[LDA] Bi8TeSe3 (space group P3m1), In substituting for Bi (site 6 of 8), 1 in 32 (remark: doubtful: it includes the strain energy of another functional's geometry): ΔE_sub = 0.4 eV
[MACE-MPA-0 (machine-learned potential)] monoclinic ZrSnSe4 (space group P2/m), Nb(Sn) defect, 1 in every 4 substituted (remark: doubtful: it includes the strain energy of another functional's geometry): ΔE_sub = -1.2 eV